Calculations on polar orthorhombic (Pca21) Hf0.5Zr0.5O2 with Y on 6.25% of the cation sites and Ta on 6.25% of the cation sites (unstressed, one Hf14Zr14Y2Ta2O64 SQS, uniform polarization inversion, polar → tetragonal → reversed polar) with HSE06 on r2SCAN+rVV10 geometries (remark: not checked against measurements) yield an activation barrier for ferroelectric switching of 50.6 meV per formula unit.
With HSE06 on r2SCAN+rVV10 geometries, we obtain for polar orthorhombic (Pca21) ZrO2 with Mg on 3.12% of the cation sites and compensating vacancies on 1.56% of the O sites ((111) film, 0% biaxial strain, Zr31MgO63 SQS cell, homogeneous polarization switching via the tetragonal phase) (remark: not checked against measurements) an activation barrier for ferroelectric switching of 30.6 meV per formula unit.
With DFT-LDA, we obtain for polar orthorhombic (Pca21) HfO2 with In on 12.5% of the cation sites and Ta on 12.5% of the cation sites (unstressed, one Hf24In4Ta4O64 SQS, uniform polarization inversion, polar → tetragonal → reversed polar) (remark: not checked against measurements; the tetragonal structure is no minimum here, so the path may pass by others) an activation barrier for ferroelectric switching of 72.9 meV per formula unit, an energy difference between the reversed and initial states at fixed dopant positions of 0.2 meV per formula unit and a Ps along c (ΔP/2) of 56.1 μC cm⁻².
With DFT (r2SCAN), we obtain for hexagonal wurtzite GaN with a cation-site Zn fraction of 8.33% and an anion-site O fraction of 8.33% (fully relaxed, one Ga44Zn4N44O4 SQS, uniform switching through the layered hexagonal (P6_3/mmc) structure) (remark: not checked against measurements) an activation barrier for ferroelectric switching of 447.1 meV per formula unit and an energy difference between the reversed and initial states at fixed dopant positions of 0.1 meV per formula unit.